DFT results

| Compound | System | Method | Remark | Result |
|---|---|---|---|---|
| amorphous In-Zn oxide (In:Zn = 1:5) | O atom (bonded to 4 Zn; 3.16 Å from the defect) at an O vacancy (charge 0; the missing O was bonded to 4 Zn; nearest metals Zn at 1.6 Å, Zn at 1.7 Å, Zn at 1.8 Å, Zn at 2.0 Å and Zn at 3.4 Å) | LAK on r²SCAN geometries | such values missed their lab check; a learned potential made the glass | quadrupole coupling C_Q of ¹⁷O 1.49 MHz |
| amorphous Ga-Zn mixed oxide with a molar Ga-to-Zn ratio of 5:1 | O atom (bonded to 3 Ga; 2.67 Å from the defect) at interstitial H (charge -1; as a hydroxyl; nearest metals Ga at 2.4 Å, Ga at 2.5 Å, Ga at 2.8 Å, Ga at 3.0 Å and Ga at 3.2 Å) | r2SCAN meta-GGA | such values missed their lab check; a learned potential made the glass; metals trap two of the electrons; includes a lasting rearrangement of the glass | quadrupole coupling C_Q of ¹⁷O 5.05 MHz; field-gradient asymmetry η 0.61 |